Computed values

Calculations on a wurtzite Al₀.₆₇Sc₀.₃₃N(0001) film sandwiched between Ti-terminated TiN(111) electrodes under short-circuit conditions (8 cation planes thick, ordered alloy with zigzag chains of the rarer cation, rock-salt TiN strained to fit the film, abrupt single-domain model, with 1/3 N removed for each outermost cation at its top interface, polarized toward the top interface, at the interface that the polarization points away from) with r2SCAN+rVV10 (remark: not checked against measurements; the electrode is strained by up to 5.6%) yield an areal density of Sc(film)–Ti(electrode) contacts of 14.5 per nm², a shortest Sc(film)–Ti(electrode) distance of 2.68 Å and a mean interfacial bond length between film Sc and electrode Ti of 3.17 Å.
With r2SCAN+rVV10, we obtain for a shorted capacitor of wurtzite Al0.67Sc0.33N (0001) on Ti-ended TiN(111) and under Al(111) (8 cation planes thick, ordered alloy with zigzag chains of the rarer cation, rock-salt TiN and fcc Al strained to fit the film, abrupt single-domain model, polarized away from the top interface, at the interface that the polarization points toward) (remark: not checked against measurements; the bottom electrode is strained by up to 5.6%; an electrode reconstructed) an areal density of Sc(film)–Ti(electrode) contacts of 25.3 per nm², a shortest Sc(film)–Ti(electrode) distance of 2.78 Å, a mean interfacial bond length between film Sc and electrode Ti of 3.69 Å, an areal density of Al(film)–Ti(electrode) contacts of 21.7 per nm², a shortest Al(film)–Ti(electrode) distance of 3.01 Å and a mean interfacial bond length between film Al and electrode Ti of 3.03 Å.